Computed values

| crystal | case | theory | remark | result |
|---|---|---|---|---|
| the gas-phase protolysis GeHF3 + HF → GeF4 + H2 | - | ωB97M-V//ωB97X-D3(BJ) | this method missed its lab check on activation energies | enthalpy of the singlet transition state relative to the separated reactants at 298 K 151.8 kJ mol⁻¹ |
| Ge | N–O defect pair (N_Ge–O_i), Cs-symmetric defect with net charge +1, using measured cell parameters | HSE06 hybrid DFT | - | O–Ge separation averaged over 2 neighbours of the defect's oxygen atom (64-site supercell, single-k-point sampling) 1.761 Å; N–Ge separation averaged over 2 neighbours of the defect's nitrogen atom (64-site supercell, single-k-point sampling) 2.042 Å |
| clean AlN(10-10) slab | band of the antisymmetric N-C stretch of CH3 bonded to N (one mode per cell) at the reacting site after the step SiMe3(NMe2) → SiMe3* + NMe2*, simulation cell of 0.9 nm² | DFT (PBEsol) | the product may have lower forms | ω_harm 1177 cm^-1 |
| Al(CH3CH(CH2)CH3)Cl2 on Al-terminated D0_23 ZrAl3(110) | - | r²SCAN+rVV10//rev-vdW-DF2 | the same calculation in rev-vdW-DF2 missed its lab check on binding energies | G_ads (harmonic), 10 Pa, 200 °C -0.79 eV; G_ads (harmonic), 10 Pa, 300 °C -0.51 eV; G_ads (harmonic), 10 Pa, 400 °C -0.23 eV |